Computed values

Calculations on BiZrMg [P4/nmm] with r2SCAN, with faces that a learned potential relaxed and DFT didn't yield a formation energy of a 5 nm nanoparticle from MLIP-relaxed slabs (no DFT relaxation) of -0.244 eV atom⁻¹. With DFT (r2SCAN), we obtain for ZnRh3Sm2(01-15) [R-3m] an E_surf of 1.63 J m⁻². With DFT (r2SCAN), we obtain for CoLaSb2 [P4/nmm] an E_form of -0.73 eV atom⁻¹. Calculations on Zn4Te3Se [I-42m] with hybrid DFT (HSE06) yield a computed Eg of 2.22 eV. With r2SCAN+D4 with independent particles and HSE06's gap, at long wavelengths, we obtain for TiGe16Si15S48 [P1] (gap: HSE06, wavelength: 589, thickness: 500) an independent-particle refractive index in the long-wavelength limit of 2.46 and an independent-particle birefringence Δn in the long-wavelength limit of 0.151. With DFT (r2SCAN), we obtain for CrB-type niobium monoboride (spin-restricted) an E_form of -0.85 eV atom⁻¹. Calculations on Al3TaZr4(111) [I4/mcm] with DFT (r2SCAN) yield a vacuum work function of 3.91 eV. Calculations on Co5Fe2Ti [Pbam] with DFT (r2SCAN) yield an incompressibility of 182 GPa.